Calculated properties

YGe3 in Cmcm, (101) face | LDA | surface energy: 1.20 J/m²
lithium metavanadate in R3c, (01-15) face | r2SCAN | surface energy: 0.79 J/m²
ordered Mg0.5Zn0.5O in Pna2_1, (100) face | r2SCAN | surface energy: 1.30 J/m²
Sr6Sn2NH in Fm-3m, (111) face | r2SCAN | surface energy: 0.65 J/m²
CoNiSi4 in I41/amd, (112) surface, no spin | r2SCAN | surface energy: 1.51 J/m²
Co3Mn10N13 in C2/m, (20-3) face | r2SCAN | surface energy: 1.30 J/m²
epsilon-niobium(III) nitride in P6_3/mmc, (20-21) face | r2SCAN | surface energy: 1.93 J/m²
ordered Na2Ga0.5Al0.5TaO5 in Cc, (110) face | r2SCAN | surface energy: 0.99 J/m²
Sc3Ni2In3 in P-62m, (20-21) surface, no spin | r2SCAN | surface energy: 1.30 J/m²
Y3Al3Cr2O12 in Ia-3d, (110) face | r2SCAN (remark: may be polar) | surface energy: 2.03 J/m²
Pb2ZrTiO6 in R3m, (01-12) surface | r2SCAN (remark: perhaps lowered by a distortion) | surface energy: 0.98 J/m²
thortveitite-type Sc2Ge2O7 in C2/m, (20-1) surface | r2SCAN+rVV10 | surface energy: 1.26 J/m²
InAlO3 in C2/m, (100) face | r2SCAN | surface energy: 0.58 J/m²
Nb2S in P4/mmm, (001) face | r2SCAN+rVV10 | surface energy: 0.33 J/m²
MgAlSiP3 in C222, (011) face | r2SCAN | surface energy: 0.86 J/m²
Mg(OH)Br in P-3m1, (10-10) surface | r2SCAN+rVV10 | surface energy: 0.16 J/m²
NbRhGe in P-62m, (21-31) face | r2SCAN+rVV10 | surface energy: 2.32 J/m²
hafnium(IV) oxide in Pa-3, (312) face | r2SCAN (remark: perhaps lowered by a distortion) | surface energy: 1.23 J/m²
ThTeS in R3m, (10-14) surface | r2SCAN+rVV10 (remark: may be polar) | surface energy: 0.56 J/m²
silver zinc iodide in I-4, (103) face | r2SCAN | surface energy: 0.16 J/m²
Cu2VTe2 in P-3m1, (0001) face | r2SCAN+rVV10 | surface energy: 0.38 J/m²
Cs2TlAsTe3 in P2_13, (111) face | r2SCAN+rVV10 | surface energy: 0.31 J/m²
Li6Pd5As in P-62m, (10-11) face | r2SCAN | surface energy: 0.82 J/m²
Sc4Ge2O4Te in I4/mmm, (001) face | r2SCAN | surface energy: 0.54 J/m²
RuAsP in Pmn2_1, (011) face | r2SCAN (remark: may be polar) | surface energy: 1.75 J/m²
mercury(II) sulfide in Pnma, (021) face | r2SCAN+D4 | surface energy: 0.26 J/m²
TaCuSi in Pnma, (112) face | r2SCAN | surface energy: 2.10 J/m²
LiIn2S4 in Fd-3m, (211) face | r2SCAN | surface energy: 0.09 J/m²
Sb4O4BrF3 in Pc, (210) surface | r2SCAN+rVV10 | surface energy: 0.22 J/m²
ordered PtSn0.25Ge0.75Te in R3, (01-12) face | r2SCAN+rVV10 (remark: may be polar) | surface energy: 1.23 J/m²
LiBeSb in R3m, (11-20) surface | r2SCAN+rVV10 | surface energy: 0.89 J/m²
ordered In0.5Al1.5O3 in Pna2_1, (010) face | r2SCAN | surface energy: 1.65 J/m²